Simulation summary

At the HSE06 level, a Cl-for-O substitution in polar orthorhombic zirconium(IV) oxide (site 4a at 0.13 0.43 0.36) (remark: further charges may be stable) shows a transition level above valence band (+1/0) of 4.96 eV, a transition level below conduction band (+1/0) of 0.54 eV, a transition level above valence band (0/-1) of 4.99 eV and a transition level below conduction band (0/-1) of 0.52 eV.
At the HSE06 level, a vacancy on the O sublattice in perovskite yttrium orthoscandate (site 8d at 0.19 0.57 0.69) (remark: further charges may be stable) shows a transition level above valence band (+2/+1) of 3.33 eV, a transition level below conduction band (+2/+1) of 3.00 eV, a transition level above valence band (+1/0) of 4.08 eV, a transition level below conduction band (+1/0) of 2.25 eV, a transition level above valence band (0/-1) of 5.49 eV and a transition level below conduction band (0/-1) of 0.84 eV.